First-principles data

## Cs2GdH6Na (Fm-3m)
r²SCAN results
density: 3.73 g cm⁻³
E_coh: 2.39 eV/atom

## La6O8(O2) (C2/m)
r²SCAN results
density: 6.32 g cm⁻³
signed distance to the hull of all other phases (positive above): 23 meV/atom
E_coh: 6.71 eV/atom

## Al2GaN3 (Cmc21)
r2SCAN+rVV10 results
density: 4.29 g cm⁻³
signed distance to the hull of all other phases (positive above): 2 meV/atom
E_coh: 5.51 eV/atom

## Ba2O10Ta3Tl (P4/mmm)
r2SCAN+rVV10 results
density: 8.14 g cm⁻³
E_coh: 6.84 eV/atom

## HfLi2O3 (C2/c)
r²SCAN results
density: 6.70 g cm⁻³
signed distance to the hull of all other phases (positive above): -23 meV/atom
E_coh: 6.01 eV/atom
experiment: HfLi2O3 (Cc): density 6.54 g/cm³ (directly measured, not X-ray density)

## B5BaNaO9 (P21/c)
r²SCAN results
density: 3.18 g cm⁻³
signed distance to the hull of all other phases (positive above): -11 meV/atom
E_coh: 6.45 eV/atom
experiment: density 3.232 g/cm³ (calculated from X-ray cell, X-ray diffraction)

## Cd3HgTe4 (Amm2)
r2SCAN+rVV10 results
density: 5.96 g cm⁻³
signed distance to the hull of all other phases (positive above): 59 meV/atom
E_coh: 2.21 eV/atom

## C6NaNb9S6 (P-31m)
r²SCAN results
density: 5.46 g cm⁻³
signed distance to the hull of all other phases (positive above): 29 meV/atom
E_coh: 6.52 eV/atom
electronic density of states at the Fermi level N(EF): 0.31 per eV per atom

## As5Sn4Sr3 (P-3m1)
r2SCAN+rVV10 results
density: 5.51 g cm⁻³
signed distance to the hull of all other phases (positive above): 44 meV/atom
E_coh: 3.65 eV/atom
electronic density of states at the Fermi level N(EF): 0.26 per eV per atom

## AgLa4Te12 (Cm)
r2SCAN+rVV10 results
density: 6.63 g cm⁻³
signed distance to the hull of all other phases (positive above): 25 meV/atom
E_coh: 4.11 eV/atom
electronic density of states at the Fermi level N(EF): 0.19 per eV per atom

## SrHfO3 (Pnma)
r²SCAN results
density: 7.64 g cm⁻³
signed distance to the hull of all other phases (positive above): -49 meV/atom
E_coh: 6.99 eV/atom
experiment: density 7.6 g/cm³ (orthorhombic perovskite)

## AgBi2CuNa4 (C2/m)
r2SCAN+rVV10 results
density: 5.50 g cm⁻³
signed distance to the hull of all other phases (positive above): 55 meV/atom
E_coh: 2.41 eV/atom

## Cu2Mo3Ni2O12 (Pnma)
r2SCAN+U results
density: 5.11 g cm⁻³
signed distance to the hull of all other phases (positive above): 28 meV/atom

## Bi7CaLa7O32Te (P2)
r²SCAN results
density: 7.36 g cm⁻³
signed distance to the hull of all other phases (positive above): 37 meV/atom
E_coh: 5.01 eV/atom

## AsGe2Zr2 (Amm2)
r²SCAN results
density: 6.96 g cm⁻³
signed distance to the hull of all other phases (positive above): 53 meV/atom
E_coh: 5.26 eV/atom
electronic density of states at the Fermi level N(EF): 0.31 per eV per atom

## Al2AsNaRu5Zn2 (P4/nmm)
r²SCAN results
density: 7.93 g cm⁻³
signed distance to the hull of all other phases (positive above): 136 meV/atom
E_coh: 4.44 eV/atom
electronic density of states at the Fermi level N(EF): 0.73 per eV per atom

## Nd3AsTe3 (R3c)
r2SCAN+rVV10 results
density: 7.19 g cm⁻³
signed distance to the hull of all other phases (positive above): 31 meV/atom

## N7U4 (Fd-3m)
r2SCAN+rVV10 results
density: 11.76 g cm⁻³
E_coh: 6.88 eV/atom

## LiMo3Re3Te8 (R3)
r2SCAN+rVV10 results
density: 8.56 g cm⁻³
signed distance to the hull of all other phases (positive above): 38 meV/atom
E_coh: 4.54 eV/atom

## InRhSn (Fmmm)
r²SCAN results
density: 9.42 g cm⁻³
signed distance to the hull of all other phases (positive above): 70 meV/atom
E_coh: 4.09 eV/atom
electronic density of states at the Fermi level N(EF): 0.39 per eV per atom

## Au3La3Sb4 (I-43d)
r²SCAN results
density: 9.32 g cm⁻³
signed distance to the hull of all other phases (positive above): -69 meV/atom
E_coh: 4.31 eV/atom

## In10Ga4Se21 (P31c)
r2SCAN+rVV10 results
density: 5.40 g cm⁻³
signed distance to the hull of all other phases (positive above): 20 meV/atom

## Al2CuN4P (I-42m)
r²SCAN results
density: 4.27 g cm⁻³
signed distance to the hull of all other phases (positive above): -49 meV/atom
E_coh: 5.21 eV/atom

## AlFe2Hf (Fm-3m)
r²SCAN results
density: 9.16 g cm⁻³
signed distance to the hull of all other phases (positive above): 156 meV/atom
E_coh: 4.99 eV/atom
electronic density of states at the Fermi level N(EF): 0.90 per eV per atom

## CuP15 (P-1)
r²SCAN results
density: 2.56 g cm⁻³
E_coh: 3.45 eV/atom

## Al3Si (Pm-3m)
r²SCAN results
density: 2.95 g cm⁻³
signed distance to the hull of all other phases (positive above): 155 meV/atom
E_coh: 3.71 eV/atom
electronic density of states at the Fermi level N(EF): 0.36 per eV per atom

## CoGa2Ni12Sb (P4/mmm)
r²SCAN results
density: 9.38 g cm⁻³
signed distance to the hull of all other phases (positive above): 15 meV/atom
E_coh: 4.46 eV/atom
electronic density of states at the Fermi level N(EF): 0.64 per eV per atom

## HfO6Pb2 (P42/mnm)
r²SCAN results
density: 9.38 g cm⁻³
signed distance to the hull of all other phases (positive above): 38 meV/atom
E_coh: 5.10 eV/atom

## Ge5Pr2Ru3 (P4/mnc)
r²SCAN results
density: 8.67 g cm⁻³
signed distance to the hull of all other phases (positive above): -5 meV/atom
electronic density of states at the Fermi level N(EF): 0.31 per eV per atom

## CsScTe4 (I41/a)
r2SCAN+rVV10 results
density: 4.60 g cm⁻³
signed distance to the hull of all other phases (positive above): 252 meV/atom
E_coh: 3.26 eV/atom

## HgO32Sr23Zr4 (Amm2)
PBE0 results
density: 4.92 g cm⁻³
signed distance to the hull of all other phases (positive above): 29 meV/atom

## Cu2Pt3 (P3m1)
r²SCAN results
density: 16.91 g cm⁻³
E_coh: 5.10 eV/atom
electronic density of states at the Fermi level N(EF): 0.776 per eV per atom